Q: What does GGA-PBEsol give for ordered PdGe0.5Si0.5 (P21, #4)?
A: The cell length a is 4.951 angstrom, the lattice parameter b is 4.705 angstrom, the unit-cell parameter c is 5.155 angstrom, the D_calc is 8.725 g/cc, the mean NN distance is 2.480 angstrom and the ∠(a, c) of the conventional cell is 96.37 deg.